Calculated properties

crystal  symmetry  system  functional  distance between the film's outermost nuclei other than H [Å]  shortest distance between two atoms other than H [Å]
(001) ordered Si0.5Sn0.5 surface  I213  10.7 Å film, hydrogen-capped  r2SCAN  8.900  2.380
(110) ordered Sn0.25Si0.25Ge0.5 surface  Imm2  7.8 Å film, hydrogen-capped  r2SCAN  7.460  2.372
(0001) ordered Si0.5Ge0.5 surface  P-6m2  6.4 Å film, hydrogen-capped  r2SCAN  3.926  2.363
(100) SnGe2 surface  I-4m2  4.2 Å film, hydrogen-capped  r2SCAN  2.250  2.423
SnGe3  P2/m  (100) surface, 13.6 Å film, hydrogen-capped  r2SCAN  11.20  2.448
diamond (carbon)  -  (111) surface plane, 6.2 Å film, hydrogen-capped  r2SCAN  4.588  1.534